Calculated properties

According to one-shot HSE06 on r2SCAN+rVV10 orbitals and geometries, a free-standing (112) film of 8 cation layers cut from tetragonal (P42/nmc) Hf0.5Zr0.5O2 (indexed on a 3.6 × 3.6 × 5.2 Å cell, Hf and Zr in alternate planes, with 1 × (O added as a peroxide) on each face per 37 Å² cell) (remark: this method missed its lab check; the k-mesh can miss a band edge) has an ionization energy from the bulk VBM averaged over both surfaces of 8.30 eV.